Computed values

Sc3AuSi3 (C2/m) / r2SCAN meta-GGA / ρ × λ (worst axis): 45.0 ×10⁻¹⁶ Ω m²
Y₂BaF₈ (P4/mmm) / r2SCAN meta-GGA / single-crystal elastic constant C11: 145 GPa / single-crystal elastic constant C12: 49.5 GPa / single-crystal elastic constant C13: 32.9 GPa / single-crystal elastic constant C33: 112 GPa / single-crystal elastic constant C44: 27.4 GPa / single-crystal elastic constant C66: 40.5 GPa